DFT results

tetragonal FeAl₃ (space group P4₂/mnm) / r2SCAN+rVV10 / shear modulus μ 83 GPa / Young's modulus 203 GPa; vs experiment: FeAl3 (C2/m): Young's modulus = 136 GPa
ScWSi (space group Pnma), (101) surface / r²SCAN / O adsorption energy (r2SCAN) -3.31 eV / C adsorption energy (r2SCAN) 1.14 eV / carbon adsorption energy minus oxygen adsorption energy with the r2SCAN meta-GGA functional 4.45 eV